Pb3Cd2Se5 (C2/m), +1% (001) biaxial strain by r2SCAN → strain energy Es 1.550 meV/atom, mean in-plane stress σ∥ (positive = tensile) 1.016 GPa